Simulation summary

Task: estimate the r2SCAN meta-GGA result for an In atom (bonded to 5 O at 2.09 to 2.18 Å) in a-InGaZnO (In:Ga:Zn = 10:1:1) (undefected host, quenched structure no. 5) (remark: such values missed their lab check, which had only other elements; a learned potential made the glass).
Answer: ¹¹⁵In NMR quadrupolar coupling parameter C_Q 160 MHz and quadrupole asymmetry parameter η 0.37

Q: What does r2SCAN meta-GGA give for an In atom (bonded to 6 O; to 5 O without the defect; 3.65 Å from the defect) at an O vacancy with one H 3.8 Å away (charge -1; as H on metal; the missing O was bonded to 3 In; the metals nearest to the vacant site are In at 1.8 Å, In at 1.9 Å, In at 2.2 Å, In at 3.5 Å and In at 3.5 Å) in a-In₂O₃ (remark: such values missed their lab check, which had only other elements; a learned potential made the glass; it may ionize in a larger cell; metals trap two of the electrons, and in HSE06 such forms are almost never as stable as charge +1)?
A: The ¹¹⁵In NMR quadrupolar coupling parameter C_Q is -158 MHz and the quadrupole asymmetry parameter η is 0.70.

Q: What does LAK on r2SCAN geometries give for an In atom (bonded to 5 O and 1 H; to 5 O without the defect; 2.18 Å from the defect) at an O vacancy with one H 2.3 Å away (charge -1; as H on metal; the missing O was bonded to 3 In; the metals nearest to the vacant site are In at 1.3 Å, In at 2.0 Å, In at 2.5 Å, In at 3.7 Å and In at 3.8 Å) in amorphous In-Ga oxide (In:Ga = 3:1) (remark: such values missed their lab check, which had only other elements; a learned potential made the glass; the structure isn't a minimum in HSE06; it may ionize in a larger cell; metals trap two of the electrons, and in HSE06 such forms are almost never as stable as charge +1)?
A: The ¹¹⁵In NMR quadrupolar coupling parameter C_Q is 161 MHz.

Q: What does r2SCAN meta-GGA give for an In atom (bonded to 6 O; 3.40 Å from the defect) at an O vacancy (charge 0; the missing O was bonded to 2 In and 1 Ga; nearest metals Ga at 1.5 Å, In at 1.9 Å, In at 2.4 Å, In at 3.2 Å and Ga at 3.3 Å) in amorphous In-Ga oxide (In:Ga = 2:1) (remark: such values missed their lab check, which had only other elements; a learned potential made the glass; the sign means little, as η is near 1)?
A: The ¹¹⁵In NMR quadrupolar coupling parameter C_Q is -154 MHz and the quadrupole asymmetry parameter η is 0.94.

Task: estimate the r2SCAN meta-GGA result for an In atom (bonded to 5 O and 1 H; to 6 O without the defect; 2.14 Å from the defect) at an O vacancy holding one H (charge +1; as H on metal; the missing O was bonded to 3 In; nearest metals In at 1.9 Å, In at 2.0 Å, In at 2.1 Å, In at 3.6 Å and In at 3.7 Å) in amorphous indium-zinc oxide (5:1 In:Zn) (remark: such values missed their lab check, which had only other elements; a learned potential made the glass).
Answer: ¹¹⁵In NMR quadrupolar coupling parameter C_Q 231 MHz and quadrupole asymmetry parameter η 0.49

Q: What does r2SCAN meta-GGA give for an In atom (bonded to 5 O and 1 H; to 5 O without the defect; 2.01 Å from the defect) at an O vacancy holding one H (charge +1; as H on metal; the missing O was bonded to 2 In, 1 Ga and 1 Zn; nearest metals In at 2.0 Å, In at 2.1 Å, Ga at 2.7 Å, Zn at 2.9 Å and Zn at 3.0 Å) in amorphous In-Ga-Zn oxide (In:Ga:Zn = 3:2:1) (remark: such values missed their lab check, which had only other elements; a learned potential made the glass)?
A: The ¹¹⁵In NMR quadrupolar coupling parameter C_Q is -147 MHz and the quadrupole asymmetry parameter η is 0.67.

Task: estimate the r2SCAN meta-GGA result for an In atom (bonded to 6 O; 3.91 Å from the defect) at an O vacancy (charge 0; the missing O was bonded to 2 In and 2 Ga; nearest metals Ga at 1.7 Å, In at 1.9 Å, Ga at 2.6 Å, In at 2.7 Å and Ga at 3.6 Å) in amorphous In-Ga-Zn oxide (In:Ga:Zn = 2:3:1) (remark: such values missed their lab check, which had only other elements; a learned potential made the glass).
Answer: ¹¹⁵In NMR quadrupolar coupling parameter C_Q 143 MHz and quadrupole asymmetry parameter η 0.51

Q: What does LAK on r2SCAN geometries give for an In atom (bonded to 5 O; 2.48 Å from the defect) at an O vacancy holding one H (charge -1; as H on metal; the missing O was bonded to 2 In and 2 Zn; nearest metals Zn at 2.1 Å, Zn at 2.2 Å, In at 2.5 Å, In at 2.5 Å and In at 3.2 Å) in amorphous indium-zinc oxide (2:1 In:Zn) (remark: such values missed their lab check, which had only other elements; a learned potential made the glass; the structure isn't a minimum in HSE06; it may ionize in a larger cell; metals trap two of the electrons, and in HSE06 such forms are almost never as stable as charge +1; includes a lasting rearrangement of the glass)?
A: The ¹¹⁵In NMR quadrupolar coupling parameter C_Q is 395 MHz.

Q: What does r2SCAN meta-GGA give for an In atom (bonded to 6 O at 2.05 to 2.43 Å) in amorphous In-Ga oxide (In:Ga = 1:1) (defect-free, quenched sample 5) (remark: such values missed their lab check, which had only other elements; a learned potential made the glass)?
A: The ¹¹⁵In NMR quadrupolar coupling parameter C_Q is -284 MHz and the quadrupole asymmetry parameter η is 0.86.

Task: estimate the HSE06 on r2SCAN geometries result for an In atom (bonded to 5 O; to 6 O without the defect; 2.32 Å from the defect) at an O vacancy (charge +2; the missing O was bonded to 2 In and 2 Zn; nearest metals Zn at 2.1 Å, Zn at 2.2 Å, In at 2.3 Å, In at 2.8 Å and In at 3.3 Å) in amorphous indium-zinc oxide (1:1 In:Zn) (remark: such values missed their lab check, which had only other elements; a learned potential made the glass).
Answer: ¹¹⁵In NMR quadrupolar coupling parameter C_Q 149 MHz

Task: estimate the HSE06 on r2SCAN geometries result for an In atom (bonded to 5 O at 2.01 to 2.20 Å) in a-InGaZnO (In:Ga:Zn = 3:1:1) (undefected host, quenched structure no. 5) (remark: such values missed their lab check, which had only other elements; a learned potential made the glass).
Answer: ¹¹⁵In NMR quadrupolar coupling parameter C_Q -217 MHz

Task: estimate the HSE06 on r2SCAN geometries result for an In atom (bonded to 5 O; 3.10 Å from the defect) at interstitial H (charge -1; as a hydroxyl; nearest metals Zn at 2.4 Å, In at 2.7 Å, In at 3.1 Å, Ga at 3.1 Å and Ga at 3.2 Å) in a-InGaZnO (In:Ga:Zn = 4:1:1) (remark: such values missed their lab check, which had only other elements; a learned potential made the glass; it may ionize in a larger cell; metals trap two of the electrons, and in HSE06 such forms are almost never as stable as charge +1; includes a lasting rearrangement of the glass).
Answer: ¹¹⁵In NMR quadrupolar coupling parameter C_Q -90 MHz